crystal & space group & theory & remark & result \\
\hline
Ga$_{3}$BN$_{4}$ & #31 & hybrid DFT (HSE06) & - & theoretical min. direct gap 4.03 eV \\
PbTi$_{2}$O$_{5}$ & #59 & hybrid DFT (HSE06) & - & theoretical min. direct gap 3.98 eV; theoretical E$_{g}$ (with SOC) 3.74 eV \\
Mg2NbN3 & C2/m & hybrid DFT (HSE06) & - & theoretical min. direct gap 2.23 eV; theoretical E$_{g}$ (with SOC) 1.82 eV; crystal density 4.92 g cm⁻³; signed distance to the hull of all other phases (positive above) 18 meV atom⁻¹ \\
Sm$_{3}$AuO$_{6}$ & #2 & hybrid DFT (HSE06) & 4f levels left out & theoretical min. direct gap 3.58 eV \\
AgMg2GaS4 & Pmn21 & hybrid DFT (HSE06) & - & theoretical min. direct gap 3.43 eV \\
SrZrGeO$_{5}$ & #15 & hybrid DFT (HSE06) & - & theoretical min. direct gap 5.46 eV; theoretical E$_{g}$ (with SOC) 5.45 eV \\
Ge$_{3}$Si & #115 & r2SCANh & - & theoretical min. direct gap 1.27 eV; theoretical E$_{g}$ (with SOC) 0.91 eV; crystal density 4.67 g cm⁻³; signed distance to the hull of all other phases (positive above) 7 meV atom⁻¹ \\
Mg$_{2}$CdTeSe$_{2}$ & #36 & B3LYP & - & theoretical min. direct gap 2.95 eV; theoretical E$_{g}$ (with SOC) 2.76 eV; crystal density 4.08 g cm⁻³; signed distance to the hull of all other phases (positive above) 51 meV atom⁻¹ \\